HSE06 at r²SCAN's lattice predicts that C on B's site next to a vacancy of B in BN in F-43m (charge -1, Cs symmetry) has a bond length C-N (the shortest at the defect) of 1.402 Å.